{"compound": "β-Si3N4 (0001) facet functionalized with NH2 at 6.0/nm² and NH at 6.0/nm²", "system": "intact adsorbed Hf(NEt2)4, coverage = 0.67/nm2", "method": "r2SCAN on r2SCAN+rVV10 geometries", "change in the vacuum energy level from the adsorbate-free to the adsorbate-covered surface [eV]": 0.04}
{"compound": "bare monoclinic HfO2(-111)", "system": "intact adsorbed EtCOOH, coverage 0.76 per nm²", "method": "r2SCAN on r2SCAN+rVV10 geometries", "remark": "at best metastable, as a reacted form is lower; a bond of the surface opens", "change in the vacuum energy level from the adsorbate-free to the adsorbate-covered surface [eV]": -0.23}
{"compound": "Si0.5Ge0.5(100)-(2×1), with one Cl on each dimer atom", "system": "reacted Cl2 (split into 2 × Cl (on Si)), coverage 0.82 per nm²", "method": "r2SCAN on r2SCAN+rVV10 geometries", "remark": "one random arrangement of the alloy; other products may be lower", "change in the vacuum energy level from the adsorbate-free to the adsorbate-covered surface [eV]": -0.05}
{"compound": "low-cristobalite SiO2(101) with surface fluorine at an areal density of 4.9 nm⁻²", "system": "reacted Zr(NMe2)4 (split into C6H18FN3Zr (with F from the slab, on O and Si) and C2H6N (on Si)), coverage = 0.61/nm2", "method": "r2SCAN on r2SCAN+rVV10 geometries", "remark": "other products may be lower", "change in the vacuum energy level from the adsorbate-free to the adsorbate-covered surface [eV]": -1.50}
{"compound": "(010)-oriented β-Ga2O3 with a hydroxylated surface (terminal OH: 5.8 × 10¹⁴ cm⁻², bridging OH: 5.8 × 10¹⁴ cm⁻²)", "system": "adsorbed product of the step O-H* + WF6 → O-WF5* + HF, coverage = 0.73/nm2", "method": "r2SCAN on r2SCAN+rVV10 geometries", "remark": "the product may have lower forms", "change in the vacuum energy level from the adsorbate-free to the adsorbate-covered surface [eV]": 0.73}
{"compound": "AlN(10-10) with one NH2 on each surface Al atom and one H on each surface N atom", "system": "intact adsorbed AlMe3, coverage = 1.08/nm2", "method": "r2SCAN on r2SCAN+rVV10 geometries", "change in the vacuum energy level from the adsorbate-free to the adsorbate-covered surface [eV]": 1.16}
{"compound": "bare Cu2O(111)", "system": "intact adsorbed SiMe2(NMe2)2, coverage 0.81 per nm²", "method": "r2SCAN on r2SCAN+rVV10 geometries", "remark": "another termination may be more stable; the surface is metastable, as it has a lower form", "change in the vacuum energy level from the adsorbate-free to the adsorbate-covered surface [eV]": -1.36}
{"compound": "amorphous Ta2O5 surface with OH at an areal density of 4.7 nm⁻²", "system": "adsorbed product of the step O-H* + Ti(OiPr)4 → O-Ti(OiPr)3* + iPrOH, coverage = 0.79/nm2", "method": "r2SCAN on r2SCAN+rVV10 geometries", "remark": "one small patch, and a learned potential made the glass; the surface is metastable, as it has a lower form; the product may have lower forms", "change in the vacuum energy level from the adsorbate-free to the adsorbate-covered surface [eV]": -0.08}